Computed values

ωB97X-D3(BJ) gives the product complex of the gas-phase silylation Ni(CH2CHCH2)Cp + SiHCl3 → Ni(SiCl3)Cp + CH3CHCH2 (singlet) a H-C distance (bond that the reaction forms) of 1.10 Å and a H-C Mayer bond order (bond that the reaction forms) of 0.96.